DFT results

Formula; Case; Theory; Remark; Result
CNHC* → CNC* + H* on Ni(111); -; rev-vdW-DF2; this method missed its lab check; activation energy (E_a) relative to the adsorbed reactant state 1.25 eV
H-covered Si(001)-2×1; reaction SiHCl(g) + H* → SiH2Cl* (insertion in a surface bond) at a surface Ge atom next to Si, 2.36 nm² cell; ωB97M-V//r²SCAN+rVV10 with a CCSD(T) cluster correction; not checked against measurements; "adsorption energy before reaction (negative if bound) -0.76 eV; E_rxn (product vs. separated reactants) -2.52 eV"
ZrCp(NMe2)3 adsorbed on Si(110), with one H on each top Si atom; coverage 0.80 per nm², intact; HSE06-D3//r²SCAN+rVV10; not checked against measurements; ΔE_ads (negative means binding) -0.72 eV
Hf(MeCp)(NH3) adsorbed on Hf/N-terminated HfN(100); -; rev-vdW-DF2; the program warned about an electronic state; hafnium–nitrogen bond length in the adsorbate 2.34 angstrom